Calculated properties

Task: estimate the r2SCAN+rVV10 result for Tc₂Al₃ (P3̄m1).
Answer: total magnetic moment per atom 0.00 Bohr magnetons per atom

Q: What does DD-r2SCANH with spin-orbit coupling give for ordered Mg₀.₂₅Hg₀.₅Zn₀.₂₅S (P4̄m2)?
A: The DD-r²SCANH direct–fundamental gap difference Eg,dir − Eg is 0.00 eV.